{"formula": "Ca2Pt7Al12", "sg": "P-6", "xc": "r2SCAN", "plasma frequency ωp [eV]": 3.75, "r.m.s. Fermi speed [×10⁵ m/s]": 5.20, "ρλ [×10⁻¹⁶ Ω m²]": 19.6, "lowest plasma frequency ωp [eV]": 2.51, "Drude plasma energy (maximum over directions) [eV]": 5.44, "ρλ product along the best axis [×10⁻¹⁶ Ω m²]": 10.2}
{"formula": "ZnNiF4", "sg": "Cmmm", "xc": "r2SCAN+U", "average Bader volume of Zn [Å³]": 8.5, "average Bader volume of Ni [Å³]": 8.9, "average Bader volume of F [Å³]": 12.7}